Computed values

r²SCAN run on O vacancy with added H near the interface of HfO₂/SiO₂ on Si(001), in amorphous SiO₂, 0.1 Å from interface 1, where the upper (001) face of Si meets SiO₂ (remark: one site in one model; not checked against measurements) finished: binding energy (positive if bound) relative to interstitial H 6.5 Å into the Si (Fermi level at the VBM of Si) = 0.74 eV, binding energy (positive if bound) relative to interstitial H 6.5 Å into the Si (Fermi level at mid-gap of Si) = 0.74 eV, binding energy (positive if bound) relative to interstitial H 6.5 Å into the Si (Fermi level at the CBM of Si) = 0.70 eV